First-principles data

formula  space group  theory  ΔEf [eV/atom]
OsLuGe  No. 139  r2SCAN  -0.17
SnCdNi2La4  No. 140  r2SCAN  -0.49
Hf2PbB  P63/mmc  r2SCAN  -0.57
ZrScTe4  No. 10  r2SCAN+rVV10  -1.08